UBr3Cl (space group C2/m)
functional: r²SCAN+rVV10
mean atoms-in-molecules (AIM) basin volume for U: 19.6 Å³
mean atoms-in-molecules (AIM) basin volume for Br: 36.6 Å³
mean atoms-in-molecules (AIM) basin volume for Cl: 31.4 Å³

Sc2HfCo (space group Pnma)
functional: r2SCAN
mean atoms-in-molecules (AIM) basin volume for Sc: 13.1 Å³
mean atoms-in-molecules (AIM) basin volume for Hf: 26.1 Å³
mean atoms-in-molecules (AIM) basin volume for Co: 27.1 Å³

Ti2Zn2Al7 (space group C2/m)
functional: r2SCAN
mean atoms-in-molecules (AIM) basin volume for Ti: 12.0 Å³
mean atoms-in-molecules (AIM) basin volume for Zn: 19.7 Å³
mean atoms-in-molecules (AIM) basin volume for Al: 16.4 Å³

La2Mg4CoCu (space group Amm2)
functional: r2SCAN
mean atoms-in-molecules (AIM) basin volume for La: 27.6 Å³
mean atoms-in-molecules (AIM) basin volume for Mg: 13.1 Å³
mean atoms-in-molecules (AIM) basin volume for Co: 39.1 Å³
mean atoms-in-molecules (AIM) basin volume for Cu: 37.2 Å³

Ni4ZnB (space group Immm)
functional: r2SCAN
mean atoms-in-molecules (AIM) basin volume for Ni: 10.9 Å³
mean atoms-in-molecules (AIM) basin volume for Zn: 11.2 Å³
mean atoms-in-molecules (AIM) basin volume for B: 6.2 Å³

Ra4RhI4 (space group C2/m)
functional: r²SCAN+rVV10
mean atoms-in-molecules (AIM) basin volume for Ra: 35.7 Å³
mean atoms-in-molecules (AIM) basin volume for Rh: 45.0 Å³
mean atoms-in-molecules (AIM) basin volume for I: 56.7 Å³

TiNbSn (space group Cmcm)
functional: r2SCAN
mean atoms-in-molecules (AIM) basin volume for Ti: 12.7 Å³
mean atoms-in-molecules (AIM) basin volume for Nb: 18.5 Å³
mean atoms-in-molecules (AIM) basin volume for Sn: 24.8 Å³

Sr4Ca4Mn5Fe3O24 (space group P1)
functional: r²SCAN+U
mean atoms-in-molecules (AIM) basin volume for Sr: 14.4 Å³
mean atoms-in-molecules (AIM) basin volume for Ca: 11.3 Å³
mean atoms-in-molecules (AIM) basin volume for Mn: 6.6 Å³
mean atoms-in-molecules (AIM) basin volume for Fe: 6.6 Å³
mean atoms-in-molecules (AIM) basin volume for O: 11.6 Å³

Na2In2Te3Se (space group C2)
functional: r²SCAN+rVV10
mean atoms-in-molecules (AIM) basin volume for Na: 11.3 Å³
mean atoms-in-molecules (AIM) basin volume for In: 23.4 Å³
mean atoms-in-molecules (AIM) basin volume for Te: 55.1 Å³
mean atoms-in-molecules (AIM) basin volume for Se: 45.0 Å³

Sr2Ca6Mn7FeO24 (space group Amm2)
functional: r²SCAN+U
mean atoms-in-molecules (AIM) basin volume for Sr: 14.6 Å³
mean atoms-in-molecules (AIM) basin volume for Ca: 11.5 Å³
mean atoms-in-molecules (AIM) basin volume for Mn: 6.3 Å³
mean atoms-in-molecules (AIM) basin volume for Fe: 6.3 Å³
mean atoms-in-molecules (AIM) basin volume for O: 11.5 Å³

CeAg2S3 (space group Cmmm)
functional: r2SCAN
mean atoms-in-molecules (AIM) basin volume for Ag: 20.5 Å³
mean atoms-in-molecules (AIM) basin volume for Ce: 18.6 Å³
mean atoms-in-molecules (AIM) basin volume for S: 26.1 Å³

Zr2TiNi4P4 (space group Pm)
functional: r2SCAN
mean atoms-in-molecules (AIM) basin volume for Zr: 12.6 Å³
mean atoms-in-molecules (AIM) basin volume for Ti: 9.7 Å³
mean atoms-in-molecules (AIM) basin volume for Ni: 12.0 Å³
mean atoms-in-molecules (AIM) basin volume for P: 18.2 Å³